Calculations on YCoB4 (space group Cmcm) with DFT (r2SCAN) yield a G-modulus of 172 GPa and an E of 410 GPa.
Calculations on In1 O4 V1 (space group Cmcm) (temperature: 800) with PET-MAD corrected by r²SCAN, by classical dynamics at 300 K yield a linear CTE at 300 K (MD, DFT-corrected potential) of 6.9 ppm/°C.
Calculations on Ca1 Mg3 Te4 (space group P-43m) with DFT (r2SCAN) yield a formation energy per atom of -1.18 eV per atom.
With r²SCAN+rVV10, we obtain for Cl5 Fe3 H1 O1 (space group P31m) an average volume per atom of 18.0 Å³/atom.